Crystal, Space group, Theory, Result
RhZn4, I4/m, DFT (r2SCAN), width of hyperbolic range 0.00 eV; mean interband ε2 from 800 to 2500 nm 28
C18H22CuN4O8, "P-1, No. 2", hybrid DFT (HSE06), sizes of the largest moments within atomic spheres (Cu) 0.73 μB